We ran DFT-PBEsol on zinc tin arsenide (ZnSnAs2) (space group P-4m2) and found that its lowest zone-center optical phonon frequency (negative if imaginary) is 54.87 cm^-1, its isotropic average of the lattice thermal conductivity tensor at 300 K is 18.46 W/(m·K), its phonon thermal conductivity perpendicular to the c-axis at 300 K is 19.02 W/(m·K), its lattice thermal conductivity κ_L along c at 300 K is 17.35 W/(m·K) and its isotopically pure lattice thermal conductivity κ_pure at 300 K, averaged over x, y and z is 19.06 W/(m·K). When ZnSnAs2 (chalcopyrite, I-42d) is measured, the thermal conductivity is 15 W/(m K) (300 K).